Computed values

When Si<sub>2</sub>H<sub>6</sub> on CH<sub>3</sub>O-covered, Si-terminated TaSi<sub>2</sub>(10-12) (CH<sub>3</sub>O coverage 7.9 nm⁻²) (A = 1.53 nm²) is calculated with rev-vdW-DF2 (remark: this method missed its lab check on clean surfaces; the surface itself rearranges; the layer rearranges into a lower form than its reference; an adsorbed state may be short-lived; it may split as it lands; the layer has a lower arrangement that the search missed; the search may have missed a lower arrangement of the layer; may include a further rebuilding of the surface), the adsorption energy (negative if bound) is -0.30 eV. We ran optB88-vdW//rev-vdW-DF2 on AlCl₃* on Al-terminated Ni₂Al₃(101̄1) (remark: the same calculation in rev-vdW-DF2 missed its lab check) and found that its adsorption energy (negative if bound) is -2.65 eV and its formation energy (against Al(s), HCl(g) and H2(g)) is -5.93 eV. We ran RPBE//rev-vdW-DF2 on SiHCl3 adsorbed on Si-terminated CoSi2(111) precovered with 2.7 Me-amd per nm² (1.49 nm² cell, Me-amd: N,N'-dimethylacetamidinate) (remark: the same calculation in rev-vdW-DF2 missed its lab check on clean surfaces; the layer has a lower arrangement that the search missed) and found that its adsorption energy (negative if bound) is 0.43 eV. We ran RPBE//rev-vdW-DF2 on HCHO adsorbed on Ru(0001) precovered with 2.5 acac per nm² (1.59 nm² cell, acac: acetylacetonate) (remark: the same calculation in rev-vdW-DF2 missed its lab check on clean surfaces) and found that its adsorption energy (negative if bound) is -0.18 eV. When O-precovered Rh(111) (9.9 O per nm²) with adsorbed NO (A = 1.01 nm²) is calculated with rev-vdW-DF2 (remark: this method missed its lab check on clean surfaces; the layer rearranges into a higher form than its reference, and a lower one may exist; the search may have missed a lower arrangement of the layer), the adsorption energy (negative if bound) is -1.74 eV and the change in adsorption energy from the clean surface (positive if weaker) is 0.94 eV. We ran HSE06-D3//r²SCAN+rVV10 on CO adsorbed on fluorinated anatase TiO<sub>2</sub>(001) with 4.7 terminal F per nm² (molecularly adsorbed at 0.78 per nm²) (remark: not checked against measurements; the real surface's reconstruction is left out) and found that its adsorption energy (negative if bound) is -0.12 eV. We ran optB88-vdW//rev-vdW-DF2 on O<sub>3</sub> adsorbed on Ir(111) precovered with 1.9 hfac per nm² (1.61 nm² cell, hfac: hexafluoroacetylacetonate) (remark: the same calculation in rev-vdW-DF2 missed its lab check on clean surfaces; the layer rearranges into a higher form than its reference, and a lower one may exist; an adsorbed state may be short-lived; it may split as it lands) and found that its adsorption energy (negative if bound) is -2.60 eV. When dicobalt hexacarbonyl tert-butylacetylene adsorbed on α-cristobalite SiO2(101) with 4.9 F per nm² (molecularly adsorbed at 0.61 per nm²) is calculated with ωB97M-V//r²SCAN+rVV10 (remark: not checked against measurements), the adsorption energy (negative if bound) is -0.76 eV. When SiH<sub>3</sub>Cl/C54-TiSi<sub>2</sub>(111) (Si termination, N(CH<sub>3</sub>)<sub>2</sub> precoverage 3.7 nm⁻²) (A = 1.36 nm²) is calculated with RPBE//rev-vdW-DF2 (remark: the same calculation in rev-vdW-DF2 missed its lab check on clean surfaces; an adsorbed state may be short-lived; it may split as it lands), the adsorption energy (negative if bound) is 0.18 eV. When Ti(CH3)Cl3 adsorbed on Al-terminated Al3Ti(110) precovered with 3.6 CH3CH(CH2)CH3 per nm² (1.4 nm² cell) is calculated with RPBE//rev-vdW-DF2 (remark: the same calculation in rev-vdW-DF2 missed its lab check on clean surfaces), the adsorption energy (negative if bound) is 0.31 eV. When Ni(CH2CHCH2)2 adsorbed on Si-terminated NiSi2(111) precovered with 15.6 Ni per nm² (1.15 nm² cell) is calculated with RPBE//rev-vdW-DF2 (remark: the same calculation in rev-vdW-DF2 missed its lab check on clean surfaces; an adsorbed state may be short-lived), the adsorption energy (negative if bound) is -0.68 eV. We ran ωB97M-V//r²SCAN+rVV10 on pyridine adsorbed on GaN(10-10), with one F on each top Ga and one H on each top N (molecularly adsorbed at 1.01 per nm²) (remark: not checked against measurements) and found that its adsorption energy (negative if bound) is -0.73 eV. We ran rev-vdW-DF2 on CH<sub>3</sub>C(CH<sub>2</sub>)NH<sub>2</sub> adsorbate on Al/Cu-terminated θ-phase CuAl<sub>2</sub>(101) (remark: this method missed its lab check) and found that its adsorption energy (negative if bound) is -0.96 eV and its formation energy (against CH4(g), NH3(g) and H2(g)) is 2.28 eV. We ran rev-vdW-DF2 on SiH<sub>3</sub>Cl on Si-terminated Mo<sub>3</sub>Si(110) with 8.9 Cl atoms per nm² preadsorbed (A = 1.35 nm²) (remark: this method missed its lab check on clean surfaces) and found that its adsorption energy (negative if bound) is -0.24 eV. We ran r²SCAN+rVV10//rev-vdW-DF2 on additional Cl atom adsorbed on the Al-terminated (100) surface of RuAl carrying 5.6 preadsorbed Cl per nm² (A = 1.07 nm²) (remark: the same calculation in rev-vdW-DF2 missed its lab check on clean surfaces; the search may have missed a lower arrangement of the layer) and found that its adsorption energy (negative if bound) is -3.74 eV and its change in adsorption energy from the clean surface (positive if weaker) is 0.46 eV. We ran optB88-vdW//rev-vdW-DF2 on CH<sub>3</sub>CH<sub>2</sub>I adsorbed on Mo(110) in the presence of 1.7 preadsorbed ethylbenzene molecules per nm² (1.75 nm² cell, PhEt: ethylbenzene) (remark: the same calculation in rev-vdW-DF2 missed its lab check on clean surfaces; the search may have missed a lower arrangement of the layer) and found that its adsorption energy (negative if bound) is -1.34 eV.